PBEsol run on NbWS2Se2, two-dimensional crystal, under an in-plane biaxial strain of -1.5% (remark: doubtful) finished: vacuum work function = 5.79 eV
PBE run on SiGa [I-4m2, #119], lattice fixed to that of SiSn finished: electronic density of states near the Fermi level (within about 0.2 eV) = 0.581 states/eV per atom, Fermi velocity averaged over the Fermi surface = 9.197 10⁵ m/s
PET-OMAD-S (machine-learned potential) run on K3Cl2Br [I4/mmm, #139], uniaxially strained by +1% along [110] (remark: without LO-TO splitting) finished: highest-frequency Γ mode without LO–TO splitting = 142 1/cm
rVV10 run on Cd2SSe [P4/nmm] finished: minimum optical phonon frequency ω_min at the Γ point (imaginary modes negative) = 38.18 1/cm